Computed values

Task: estimate the DFT-PBEsol result for ordered In0.5Al0.5N [P3m1] (+0.5% (0001) biaxial strain).
Answer: cell volume per atom 13.0 A^3/atom